At the r2SCAN on r2SCAN+rVV10 geometries level, an unsupported 8-cation-layer (101) slab cleaved from ferroelectric o-Hf$_{0.5}$Zr$_{0.5}$O$_{2}$ (Pca21) (polar axis c, Hf and Zr in alternate planes, at +3% biaxial strain, bare) (remark: not checked against measurements; includes the effect of the field from its faces' net charge; it may have no barrier to the lower form; only metastable) shows a slab excess energy over the equally strained bulk, divided by the combined area of both faces of 1.753 J/m^2 and a total energy minus that of the strain-free bulk P21/c structure of 640.6 meV per cation. According to one-shot HSE06 on r2SCAN+rVV10 orbitals and geometries, a slab model of the tetragonal ZrO$_{2}$ (101) surface (P42/nmc, free-standing, 2 cation layers) (indexed on a 3.6 × 3.6 × 5.2 Å cell, with 4 × (O replaced by 2 F) on each face per 45 Å² cell) (remark: not checked against measurements; the film left that phase as it relaxed, and what it became depends on the search; the phase may yet survive in DFT) has a slab excess energy over the bulk crystal and isolated HF and H$_{2}$O at 0 K, divided by the combined area of both faces of -1.225 J/m^2, a relative energy ΔE with the bulk m-phase (P21/c) and isolated HF and H$_{2}$O at 0 K as reference states of -772.6 meV per cation and a reaction energy ΔE$_{r}$ of the pristine film with HF, releasing H$_{2}$O, per O replaced by 2 F (negative if favourable) of -1.655 eV. At the HSE06 on r2SCAN+rVV10 geometries level, an unsupported 6-cation-layer (001) slab cleaved from ferroelectric o-HfO$_{2}$ (Pca21) (polar axis c, with 1 × (O²⁻ added on the positive face and O²⁻ taken off on the negative face) per 26 Å² cell, faces named by its polarization as cut) (remark: not checked against measurements; the film left that phase as it relaxed, and what it became depends on the search) shows a surface excess energy per unit area relative to the parent crystal, averaged over both sides of 1.376 J/m^2, an excess energy over the monoclinic bulk crystal (space group P21/c) of 447.5 meV per cation and a vacuum-level shift on going from the negatively to the positively polarised face of 0.00 eV. At the PBEsol on r2SCAN+rVV10 geometries level, a substrate-free film of 2 cation layers cut parallel to (001) from crystalline TiO$_{2}$ of the α-PbO$_{2}$ structure type (Pbcn) (indexed on a 4.5 × 5.5 × 4.9 Å cell, bare) (remark: not checked against measurements; the film left that phase as it relaxed, and what it became depends on the search) shows a surface excess energy per unit area relative to the parent crystal, averaged over both sides of 1.028 J/m^2 and an unsigned vacuum potential jump ΔV$_{vac}$ between opposite faces of 0.00 eV. At the PBEsol on r2SCAN+rVV10 geometries level, a (0001) slab in vacuum with 2 cation layers cleaved from bulk wurtzite ZnO (space group P6_3mc) (2×2 cell, with 1 × (O²⁻ added on the positive face and O²⁻ taken off on the negative face) per 36 Å² cell, faces named by its polarization as cut) (remark: not checked against measurements; the film left that phase as it relaxed, and what it became depends on the search; the phase may yet survive in DFT) shows a surface excess energy per unit area relative to the parent crystal, averaged over both sides of 0.689 J/m^2, a ΔE vs. bulk WZ (P63mc) of 388.9 meV per cation and a vacuum-level shift on going from the negatively to the positively polarised face of 0.00 eV. According to r2SCAN on r2SCAN+rVV10 geometries, C2/m β-Ga$_{2}$O$_{3}$ as a free-standing (010) film of 3 cation layers (indexed on a 12.2 × 3.0 × 5.8 Å cell, bare) (remark: not checked against measurements; the film left that phase as it relaxed, and what it became depends on the search) has a surface excess energy per unit area relative to the parent crystal, averaged over both sides of 1.114 J/m^2, an energy relative to the bulk β (C2/m) phase of 800.9 meV per cation and an unsigned vacuum potential jump ΔV$_{vac}$ between opposite faces of 0.00 eV. At the PBEsol on r2SCAN+rVV10 geometries level, a freestanding (-201)-oriented film of θ-phase Al$_{2}$O$_{3}$ (C2/m, 2 cation layers thick) (indexed on a 11.8 × 2.9 × 5.6 Å cell, bare) (remark: not checked against measurements; the film left that phase as it relaxed, and what it became depends on the search) shows a surface excess energy per unit area relative to the parent crystal, averaged over both sides of 0.964 J/m^2, an energy relative to the bulk α (corundum, R-3c) phase of 713.0 meV per cation and an unsigned vacuum potential jump ΔV$_{vac}$ between opposite faces of 1.56 eV.